First-principles data

| formula | space group | method | V/N [Å^3/atom] |
|---|---|---|---|
| CN₂TiW₂ | Amm2, no. 38 | PET-OMAD-S (machine-learned potential) | 10 |